Calculated properties

Compound & Symmetry & Case & Method & Remark & Result \\
\hline
reaction Rh(EtCp)(cod)* → Rh(cyclo[CH2CH2CHCHCH2CHCHCH])(EtCp)* + H* on Rh(211) precovered with 7.9 O per nm² & - & 1.78 nm² cell, cod: 1,5-cyclooctadiene & harmonic transition-state theory on RPBE//rev-vdW-DF2 & the layer rearranges into a higher form than its reference, and a lower one may exist; may be too fast, as any rise to the separated fragments isn't counted; the reactant is unbound in this method, so this means little & log10 of the forward rate constant in s⁻¹ at 200 °C -14.1; log10 of the forward rate constant in s⁻¹ at 300 °C -9.6; log10 of the forward rate constant in s⁻¹ at 400 °C -6.4 \\
amorphous oxide of Ga and Zn in the atomic ratio 2:1 & - & Zn atom (bonded to 4 O and 1 H; to 5 O without the defect; 1.82 Å from the defect) at an O vacancy holding two H (charge 0; as two H on metals; the missing O was bonded to 2 Ga and 1 Zn; nearest metals Ga at 1.7 Å, Ga at 1.9 Å, Zn at 2.0 Å, Zn at 3.0 Å and Ga at 3.1 Å) & HSE06 on r2SCAN geometries & such values missed their lab check; a learned potential made the glass & C_Q (e²qQ/h) of ⁶⁷Zn 27.0 MHz \\
heavily carbon-doped AlP (F-43m, 1.5×10²¹ dopant atoms/cm³ on 6.25% of the aluminum sites) & - & neutral dopants on a regular lattice, r2SCAN cell of the dopant-free crystal, SOC off & TASK on r2SCAN geometries & not checked against measurements; one dopant per cell can't show mixed charge states & number of free carriers per dopant atom in the host bands 0.00 \\
amorphous 4:1:1 indium-gallium-zinc oxide & - & In atom (bonded to 6 O at 2.09 to 2.30 Å), non-defective cell, melt-quench realization 5 & DFT (r2SCAN) & such values missed their lab check, which had only other elements; a learned potential made the glass; the sign means little, as η is near 1 & ¹¹⁵In nuclear quadrupole coupling constant (C_Q) 163 MHz; electric-field-gradient (EFG) asymmetry η 0.96 \\
reaction Al(N(CH3)2)2(acac)* → Al(N(CH3)2)(acac)* + N(CH3)2* on Al-terminated NiAl(100) & - & acac: acetylacetonate & r2SCAN+rVV10//rev-vdW-DF2 & this method puts whole depositions too far uphill & reaction energy for separately adsorbed reactants and products -0.31 eV \\
anatase TiO₂ & I4₁/amd, #141 & Mg on the Ti site (Mg_Ti), total magnetization (μB): 1 for q = -1, 0 for q = -2 & DD-r2SCAN & one charge is never the lowest (negative U) & (-/2-) thermodynamic transition level above the valence band edge 1.15 eV; (-/2-) thermodynamic transition level below the conduction band edge 2.82 eV \\
amorphous oxide of In and Ga in the atomic ratio 1:5 & - & In atom (bonded to 5 O at 2.07 to 2.29 Å), non-defective cell, melt-quench realization 6 & DFT (r2SCAN) & such values missed their lab check, which had only other elements; a learned potential made the glass & ¹¹⁵In nuclear quadrupole coupling constant (C_Q) -282 MHz; electric-field-gradient (EFG) asymmetry η 0.81 \\
Ru-site B in amorphous Ru₃₇Ta₃₇N₂₆ & - & avg. over sites & RPBE on r2SCAN geometries & not checked against measurements; a learned potential made the glass; some hops don't start from their lowest state; only 2 sites gave a value; sites were chosen for an easy hop of the host's atom & migration barrier into a neighboring Ru vacancy 0.93 eV \\
SiMe3(OMe) adsorbed on bare monoclinic ZrO2(-111) & - & coverage 0.75 per nm², reacted: split into SiC3H9 (on O) and CH3O (on Zr), 1 Si-O bond opened & RPBE-D3//r2SCAN+rVV10 & not checked against measurements; other products may be lower & ΔE_ads, reactive, from the gas phase (exothermic < 0) -1.80 eV \\
single Mn atom adsorbed at the B step edge (triangular microfacet) of Hf(0001) & - & - & transition-state theory on PBEsol & the same calculation in r2SCAN+rVV10 missed its lab check on barriers; functionals disagree on its spin & per-path rate constant for interlayer hopping down the step at 25 °C 1.7e-05 s⁻¹; per-path rate constant for interlayer hopping down the step at 100 °C 0.046 s⁻¹; per-path rate constant for interlayer hopping down the step at 250 °C 380 s⁻¹; per-path rate constant for interlayer hopping down the step at 400 °C 57000 s⁻¹ \\
WN & Pm3̄m, #221 & In on the W site (In_W) & PBEsol on r2SCAN geometries & not checked against measurements & dissolution energy of In with elemental bulk In and W as reference states 3.98 eV \\
perovskite-type BaTiO₃ in which cadmium replaces 1 of the barium atoms in 8 formula units & - & stress-free, space group Amm2, pseudocubic axes a ≤ b ≤ c & DFT-PBEsol & the same calculation in r2SCAN+rVV10 missed its lab check; functionals give different space groups; the cell is polar, so this may be a frozen ferroelectric's response & frequency of the soft mode polarized along a 30 cm-1; wavenumber of the soft transverse optical phonon polarised along b 45 cm-1; soft-mode frequency along the c axis 45 cm-1; relative contribution of the soft mode to the lattice dielectric constant along a 0.97; relative weight of the soft mode in the phonon part of the permittivity (E ∥ b) 0.23; fractional soft-mode contribution to ε_ion along c 0.23 \\
H-covered InN(0001) & - & reaction GaCl(g) + H* → GaHCl* (insertion in a surface bond) at a surface In atom, H on three top atoms in four, 1.30 nm² cell & transition-state theory on HSE06-D3(BJ)//r2SCAN+rVV10 & not checked against measurements & common logarithm of the barrier-crossing frequency per free site, in s⁻¹, from the gas at 1 Torr and 700 °C 4.4; log10 of the rate constant in s⁻¹ from the adsorbed state at 400 °C 2.6; log10 of the rate constant in s⁻¹ from the adsorbed state at 550 °C 4.4; log10 of the rate constant in s⁻¹ from the adsorbed state at 700 °C 5.7 \\
m-HfO₂ & - & complex formed by H in an interstitial position and La on the Hf site (Hᵢ–La_Hf), charge 0, C1 symmetry, local vibrational mode: the 2nd highest of 2, a bend or wag of H across its bond to O & DFT (r2SCAN) & - & mode kinetic energy fraction on the defect H 0.88; squared amplitude of the normalised mass-weighted eigenvector on one O atom at a distance of 0.98 Å from the defect H 0.06 \\
surface step Si₂H₆* → SiH₃SiH₂* + H* on the Ni termination of δ-Ni₂Si(100) (cell axes b < a < c) covered beforehand with 2.9 PF₃ per nm² & - & supercell area of 1.05 nm² & optB88-vdW//rev-vdW-DF2 & the same calculation in rev-vdW-DF2 missed its lab check on clean surfaces' barriers; the layer rearranges into a higher form than its reference, and a lower one may exist & reverse activation energy relative to the separately adsorbed products 0.18 eV; E_TS − E(gas-phase reactant) -2.51 eV; ΔE_a,app (covered − clean), with gas-phase reference states 0.16 eV \\
Ge(100)-(2×1), with one H on each dimer atom & - & etch step (*Ge)2(*GeH)Ge(NH2) + HF(g) → (*Ge)2GeF(NH2) + *GeH2 (HF breaking the Ge-Ge dimer bond), 1.28 nm² cell & r2SCAN+rVV10 & this method missed its lab check on barriers; a higher saddle may lie on the way & activation energy E_a with respect to the adsorbed reactant state 1.58 eV; E(TS) − E(separated reactants) 0.79 eV; reverse activation energy 1.40 eV \\
single Au adatom at an A step (with a square microfacet) of Pt(111) & - & - & transition-state theory on PBEsol & the same calculation in r2SCAN+rVV10 missed its lab check on barriers; the prefactor is assumed, and may be tenfold off & exchange rate per path for step descent at 25 °C 4.2 s⁻¹; exchange rate per path for step descent at 100 °C 870 s⁻¹; exchange rate per path for step descent at 250 °C 380000 s⁻¹; exchange rate per path for step descent at 400 °C 1.1e+07 s⁻¹ \\
amorphous oxide of Ga and Zn in the atomic ratio 1:1 & - & O atom (neighbours Zn at 1.86 Å (which has 5 O), Ga at 1.88 Å (5 O), Zn at 1.94 Å (5 O)), defect-free, melt-quenched sample 8, broadened by 1 eV, energy scale aligned to the experimental peak of ZnO & LAK with a full core hole on r2SCAN geometries & not checked against measurements; a learned potential made the glass & X-ray absorption cross-section σ at O K-edge peak 1 of 2 1.06 Mb; σ_peak (O K-edge, 2nd of 2 peaks) 0.43 Mb \\
a-SiOₓ (x = 1.75, Si₄₀O₇₀ model) & - & reaction Si-O + H2 → Si-H + H-O of one molecule with one Si-O bond, one typical site, bond length 1.63 Å, attacked Si bound to 3 O and 1 Si, leaving O bound to 2 Si with a bond angle of 144° & r2SCAN+rVV10 & this method missed its lab check on reaction energies; the glass is a bond-switching model & energy of reaction from the separated gas molecule and glass, negative when energetically favored 1.60 eV \\
O interstitial near the amorphous Al₂O₃/amorphous InGaZn₄O₇ interface & - & interface 1, 6.7 Å deep in a-InGaZn₄O₇, charge +2 bonded to 2 O, charge -2 bonded to 1 Ga + 1 In + 2 Zn & hybrid DFT (HSE06) & one site in one model; a metastable level; the glass itself may hold the carrier; this method missed its lab check; includes rebonding & E − E_V of amorphous InGaZn₄O₇ for the vertical -1 → -2 transition 2.68 eV; reorganisation energy released in charge state -2 after vertical charge transition from -1 1.69 eV; mass-weighted displacement ΔQ between charge states -1 and -2 12.3 amu^½ Å \\
amorphous In-Ga oxide (In:Ga = 1:1) & - & In atom (neighbours O at 2.16, 2.20, 2.21, 2.21, 2.24 and 2.34 Å; nearest metal Ga at 3.05 Å; 6.21 Å from the defect) at an O vacancy holding one H (charge 0; as H on metal; the missing O was bonded to 1 In and 2 Ga; nearest metals In at 2.1 Å, Ga at 2.1 Å, Ga at 2.2 Å, Ga at 3.1 Å and In at 3.4 Å) & DFT (r2SCAN) & a learned potential made the glass; this form is never the stable one in HSE06 & s-projected atomic spin population (PAW sphere) 0.004 electrons; n_p↑ − n_p↓ within the atomic PAW sphere 0.002 electrons; d contribution to the atomic spin moment inside the PAW sphere 0.001 electrons \\
α-cristobalite SiO2(101) with 4.9 single silanols per nm² & - & band of the C-C stretch of CH3 bonded to C (mixed with the N-C stretch of CH2 bonded to C and N; rock of CH3 bonded to C; the lower in wavenumber of 2 such; one mode per cell) at the reacting site before the step O-Hf(NEtMe)(OH)2* + H2O → O-Hf(OH)3* + HNEtMe (earlier: Hf(NEtMe)4 binds at O-H and loses NEtMe as HNEtMe, then H2O replaces the grafted group's NEtMe with OH, releasing HNEtMe (twice)), 1.6 nm² cell & r2SCAN+rVV10 & such values missed their lab check in r2SCAN+rVV10 & harmonic frequency 905 cm-1; harmonic band position after H → D exchange 743 cm-1 \\
CuInP₂S₆-type monolayer of CuYP₂Se₆ & - & relaxed from a polar start, dipole up & r2SCAN+rVV10 & not checked against measurements; another form is lower than the polar one & VBM at Γ relative to the vacuum level above -5.770 eV; K-point conduction-band minimum (CBM) measured from the upper-surface vacuum level -4.074 eV \\
PtAl₂ & Fm3̄m, #225 & I trapped at a vacancy of Pt, iodine absorbed from gaseous I2 at a site bordered by 8 Al, counting the cost of creating the vacancy by moving one Pt to its elemental phase & r2SCAN+rVV10 on rescaled r2SCAN geometries & not checked against measurements & solution energy E_sol excluding zero-point energy 3.21 eV; solution energy with zero-point vibrational energy (ZPVE) evaluated at the r2SCAN level 3.23 eV \\
gas-phase dissociation WCp(NO) → WCp + NO & - & - & CCSD(T)//ωB97X-D3(BJ) & not checked against measurements; some of this molecule's thresholds have a large triples correction; a ground state's spin is unsure; a structure keeps a stray imaginary mode & BDE at 0 K 3.81 eV \\
gaseous MnCp(CO)(SMe2)⁺ & - & sextet, cation of: carbonyl(cyclopentadienyl)(dimethyl sulfide)manganese & ωB97X-D3(BJ) & a ground state's spin is unsure & integrated spin density on the CO ligand (Hirshfeld partitioning) 0.08; Hirshfeld spin population on the dimethyl sulfide ligand 0.10 \\
aqueous-phase Si-N cleavage by HF + H₃PO₄ in Si(OH)F₂-NHSiH₃ (SiN cluster model) & - & associative reaction path, 1 M etchant as a preformed complex, 3 added explicit waters & ωB97M-V/C-PCM//B3LYP-D4 & this method missed its lab check; ωB97M-V's Si-N barriers are far below those from measured etch rates & Gibbs free energy of activation ΔG‡ at 25 °C for the greatest climb from the reactants or any previously reached minimum 51.2 kJ mol⁻¹; lg(k/s⁻¹) per bond from Eyring theory at 25 °C and c(preassociated etchant) = 1 mol/L 3.8 \\
(2×1)-reconstructed Si(100) surface with each dimer atom capped by one H & - & C atom (in C7H9Mn; bonded to 3 C and Mn) of the adsorbed product of the step Si-H* + Mn(EtCp)2 → Si-Mn(EtCp)* + EtCpH, adsorption density 0.85 nm⁻² & PBEsol ΔSCF on r2SCAN+rVV10 geometries & its lab check passed, but had no case like this; the product may have lower forms & binding energy E_b of the carbon 1s level with respect to the vacuum level of the surface without adsorbates (calibrated to one measured line) 289.67 eV \\
organosilicate glass (SiCOH) with 25% of its bridges as Si-CH₂-Si (Si₃₂C₁₆O₄₈H₃₂ model) & - & reaction Si-C + H2S → Si-SH + H-C of one molecule with one Si-C bond, scission of a representative 1.86 Å bond, with 2 O and 2 C around the attacked silicon and 2 H and 2 Si around the leaving carbon, whose other bonds lie 107°, 110° and 115° from it & transition-state theory on r2SCAN+rVV10 & not checked against measurements; the glass is a bond-switching model; may be several orders of magnitude too high; no tunnelling or back reaction & lg k at 25 °C (rate constant k in s⁻¹, reactant molecule already beside the bond) -38.6; reaction rate per bond at 25 °C in equilibrium with a gas reservoir at 1 bar (log10 of the value in s⁻¹) -38.8 \\
4-atom Sb nanocluster on the (0001) face of 4H-SiC, with one hydrogen atom bound to each outermost silicon atom & - & most stable structure located, not reacted with the substrate & HSE06+D3(BJ)//r2SCAN+rVV10 & the same calculation in r2SCAN+rVV10 missed its lab check & E_b = (E_slab + n E_atom − E_cluster/slab)/n 2.47 eV; energy required to break up into separate 2- and 2-atom clusters on the surface 3.45 eV \\
zinc-blende ZnS & F-43m & Cr on Zn's site & r2SCAN with HSE06 band edges & less sure for a partly filled d or f shell; a charge may not be stable; the host's gap may be too narrow; this method missed its lab check & (2+/+) thermodynamic transition level above the valence band edge 0.26 eV; (2+/+) thermodynamic transition level below the conduction band edge 3.11 eV \\
Au segregated at the Σ5 (310)[001] symmetric tilt grain boundary in bcc Mo & - & Γ = 1/0.78 atoms/nm² & RPBE & only its sign in r2SCAN was checked against measurements & Δ(2γ_int) per solute atom in the Rice-Wang model, solute at its most stable site on either fracture surface (negative = embrittling) -1.60 eV \\